Calculated properties

With DFT (r2SCAN), we obtain for Rb$_{2}$K$_{3}$IrO$_{6}$ [No. 12] a Weiss temperature θ$_{W}$ of 42 K.
Calculations on Na$_{3}$Fe$_{2}$Br$_{8}$ [No. 12] with DFT (r2SCAN) yield a Weiss temperature θ$_{W}$ of 5.8 K.